Simulation summary

When RbBaMoF6 (P-31c) is calculated with r2SCAN+U, the Mo local moment is 1.75 μ_B and the F local moment is 0.03 μ_B.
When cubic calcium platinum germanide Ca4Pt7Ge6 (Im-3m) is calculated with r2SCAN meta-GGA, the reflectance trough wavelength is 660 nm and the reflectance at the dip minimum is 53 %.
We ran r2SCAN meta-GGA on monoclinic Ba8CuGa2 intermetallic (C2/m) and found that its elastic stiffness C44 is 11.7 GPa, its elastic stiffness C55 is 6.7 GPa, its elastic stiffness C66 is 12.0 GPa, its elastic stiffness C15 is -1.1 GPa, its elastic stiffness C25 is 0.3 GPa and its elastic stiffness C35 is -1.9 GPa.
When monoclinic Li2VOF4 (Cc) is calculated with r2SCAN+U, the average on-site plus induced spin moment μs per V is 1 μ_B.
We ran r2SCAN meta-GGA on tetragonal yttrium cobalt nickel phosphide Y2Co3NiP4 (P-4m2) and found that its shear modulus is 89.9 GPa, its Young's modulus of elasticity is 228 GPa, its Poisson's ratio is 0.27, its calculated density is 6.44 g/cm³, its bulk modulus of elasticity is 162 GPa and its A^U is 0.13.
We ran r2SCAN meta-GGA on Mg2TcO4 (Imm2) and found that its splitting between the top valence band and the next same-spin band is 0.24 eV.
When CaHfIrO6 (P-31c) is calculated with r2SCAN meta-GGA, the hydrostatic pressure coefficient of the energy gap is -10.4 meV/GPa, the calculated derivative of the band gap with respect to ln V is 0.99 eV, the calculated volume deformation potential of the minimum direct band gap is 0.92 eV, the d(log moment)/d(log volume) is 0.12 and the bulk modulus of elasticity is 94.6 GPa.
We ran r2SCAN meta-GGA on monoclinic TiNi2Pd6 intermetallic (C2/m) and found that its magnetic moment is 0.20 μB/atom.
When YAg5Zn7 (Imm2) is calculated with r2SCAN meta-GGA, the Re(ε) at 633 nm is -16 and the ε″(633 nm) is 9.1.
When rhombohedral manganese palladium oxide MnPd3O8 (R-3m) is calculated with r2SCAN with spin–orbit coupling, the orbital moment μL of Mn for spins parallel to the c axis is -0.013 μ_B and the Mn orbital moment for magnetization along the a axis is -0.013 μ_B.
We ran r2SCAN meta-GGA on orthorhombic Nd3EuO4Cl4 (Pmm2) and found that its μ_Eu (excl. Nd 4f moments) is 5.98 μ_B.
We ran r2SCAN meta-GGA on tetragonal hafnium silicide Hf3Si (I4/mmm) and found that its unscreened plasma frequency is 4.08 eV, its rms electron group velocity at EF is 4.90 ×10⁵ m/s, its electrical resistivity times electron MFP is 15.4 ×10⁻¹⁶ Ω m², its smallest principal plasma frequency is 3.45 eV, its maximum plasma energy ħω_p is 4.36 eV and its resistivity–mean free path product along the best axis is 14.0 ×10⁻¹⁶ Ω m².